Calculated properties

optB88-vdW run on Sn2Ge3Si7 (Cm), As substituting for Ge (next to 2 Ge and 2 Si), 1 in 9 finished: calculated energy separation between the highest filled and lowest empty states = 0.000 eV
PBEsol+DMFT run on Hf4Zr2VSb2 (Amm2, No. 38) finished: max. long-lived d moment (PM state) = 0.240 μ_B, largest instantaneous d-shell magnetic moment = 1.891 μ_B, effective mass enhancement = 1.059